When Mg6Cu16Si7-type Mn6Ni16Ge7 is calculated with DFT (LDA), the density of states within about 0.4 eV of the Fermi level is 0.670 states/eV per atom and the largest spin moment on one atom is 3.437 μB.
We ran DFT (r2SCAN) on Co3 Ge2 Ni1 (Pm) and found that its density of states within about 0.4 eV of the Fermi level is 0.609 states/eV per atom, its spin polarisation near the Fermi level is -32.37 % and its largest spin moment on one atom is 1.268 μB.
When a neutral O vacancy (next to 4 Y) in Y2Ru2O7 (Fd-3m) (44-atom cell) is calculated with DFT (r2SCAN), the density of states within about 0.4 eV of the Fermi level is 0.239 states/eV per atom and the spin polarisation near the Fermi level is -99.27 %.
When S1 Ta1 Te1 (I-4m2) is calculated with RPBE (remark: doubtful), the density of states within about 0.4 eV of the Fermi level is 0.644 states/eV per atom.
We ran DFT (LDA) on a sheet of TaPtS3Se and found that its density of states within about 0.4 eV of the Fermi level is 0.464 states/eV per atom.
We ran DFT (r2SCAN) on a neutral Ta-on-Al antisite defect (next to 4 Al, 4 Ta and 4 Ti) in Al2 Ta1 Ti1 (C2/m) (36-atom simulation cell) and found that its density of states within about 0.4 eV of the Fermi level is 0.568 states/eV per atom.
We ran DFT (PBE) on a neutral missing Co atom in Al9 Co2 Eu1 (P6/mmm) (24-atom simulation cell) (remark: doubtful) and found that its density of states within about 0.4 eV of the Fermi level is 0.594 states/eV per atom and its spin polarisation near the Fermi level is 46.82 %.
We ran DFT (PBEsol) on a N-on-O substitution in Cs1 O6 Os2 (I41/amd) (1 of 24 replaced) and found that its density of states within about 0.4 eV of the Fermi level is 0.523 states/eV per atom.
We ran DFT (PBEsol) on ordered Ti0.5Zr0.5N (P4/mmm) and found that its density of states within about 0.4 eV of the Fermi level is 0.412 states/eV per atom.
We ran GFN1-xTB (tight binding) on 1T-TiS2 (at a (0001) biaxial strain of +1.5%) and found that its density of states within about 0.4 eV of the Fermi level is 0.530 states/eV per atom.
When a neutral missing Hf atom in C1 Hf1 N1 Ti1 (R3m) (28-atom simulation cell) is calculated with DFT (PBEsol), the density of states within about 0.4 eV of the Fermi level is 0.205 states/eV per atom.
When a S-on-N substitution in C1 N1 Nb1 Zr1 (R3m) (25% S substitution) is calculated with DFT (PBEsol), the density of states within about 0.4 eV of the Fermi level is 0.242 states/eV per atom.
When the neutral Hf self-interstitial in ordered Hf0.5Ti0.5Si (P21/m) (32-atom simulation cell) is calculated with DFT (PBE), the density of states within about 0.4 eV of the Fermi level is 0.389 states/eV per atom.
When Nb2WCN2 (P3m1) is calculated with DFT (LDA), the density of states within about 0.4 eV of the Fermi level is 0.182 states/eV per atom.
When Ni7 Sn4 (P-6m2) is calculated with DFT (r2SCAN), the density of states within about 0.4 eV of the Fermi level is 0.568 states/eV per atom.
We ran WC on a Hf-on-Nb substitution in ordered Ta0.5Nb0.5C (P4/mmm) (1 of 8 replaced) and found that its density of states within about 0.4 eV of the Fermi level is 0.343 states/eV per atom.